First-principles data

compound; symmetry; case; theory; barrier to splitting gaseous N2 by a learned potential, which relaxed the structures [eV]; barrier to splitting adsorbed N2 by a learned potential, which relaxed the structures [eV]
molybdenum technetium phosphide Mo4TcP5; No. 187; (10-13)-oriented surface; PET-MAD (on structures that it relaxed, not DFT); 0.70; 2.01
CaCu5-type ThNi5(10-10) surface; -; -; PET-MAD (on structures that it relaxed, not DFT); 0.32; 1.59